Calculated properties

compound & space group & case & theory & remark & result \\
\hline
Mg2STe (11-20) surface & R3m & 6.4 Å thick layer & HSE06 & - & computed smallest direct gap 3.256 eV \\
PtVS4 & C2/m & sheet, 1-layer & r2SCAN+rVV10 & - & density of states within about 0.2 eV of the Fermi energy 0.219 states/eV per atom; spin polarization near the Fermi level 58.54 %; max. atomic spin moment ms 1.108 μB \\
InTe & Fm-3m & iron substitutional on indium, 1 of 16 replaced & SevenNet-0 (machine-learned potential) & - & substitutional energy 1.3 eV \\
ZnCdMg2O4 & P4/mmm & neutral missing magnesium atom (site 2 of 2), calculated in a cell of 32 atoms & LDA & - & max. atomic spin moment ms 0.000 μB \\
HfTe4 & P4/mcc & - & r²SCAN & - & stiffness matrix element C33 77.61 GPa; stiffness matrix element C44 15.00 GPa; ν_VRH 0.182; longitudinal wave speed cL in a polycrystal 2.935 km/s; polycrystalline shear wave velocity 1.830 km/s; elastic Debye temperature θD 188.3 K \\
wolframite-type MoNiO4 & - & zirconium substitutional on nickel, 1 of 4 replaced & HSE06 & not the ground state; doubtful: it includes the strain energy of another functional's geometry & substitutional energy -4.7 eV \\
Pt3Ni2CuAl6 & P2/m & Au substituting for Ni, 1 in 4 & HSE06 & - & density of states within about 0.4 eV of the Fermi energy 0.231 states/eV per atom \\
NaTePO5 & P-1 & - & HSE06 & - & E_form -1.9 eV atom⁻¹ \\
Ga6Te4SeS & Cm & sheet, 1-layer & r2SCAN+D3(BJ) & - & reciprocal of the direction-averaged inverse hole effective mass 0.527 m_0 \\
Ga3AlY4O12 & P-1 & - & r²SCAN & doubtful & reciprocal of the direction-averaged inverse hole effective mass 3.090 m_0 \\
AgFr2SbCl6 & Fm-3m & neutral chlorine self-interstitial, calculated in a cell of 30 atoms & GGA-PBEsol & doubtful: the moment doesn't fit the electron count, so bands are partly filled on this k-mesh & net spin magnetization integrated over the cell 0.690 μB; max. atomic spin moment ms 0.368 μB \\
Co2C & Pnnm & - & HSE06 & - & density of states within about 0.4 eV of the Fermi energy 0.519 states/eV per atom \\
Al3Ga4ScN8 & Cm & neutral missing gallium atom (site 4 of 4), supercell size: 32 atoms, reference: pure elements & HSE06 & - & E_form 7.9 eV \\
Cr2Ag2SbS6 & C2/m & Nb substituting for Cr, 1 in 6 & r2SCAN+rVV10 & - & net spin magnetization integrated over the cell 14 μB; max. atomic spin moment ms 2.805 μB \\
CoNi2 & Immm & (001) surface, 11.0 Å film & MACE-MPA-0 (machine-learned potential) & - & surface energy per unit area 2.7 J/m^2 \\
Sn2Ge5C & Pm & - & LAK & - & density of states within about 0.4 eV of the Fermi energy 0.109 states/eV per atom \\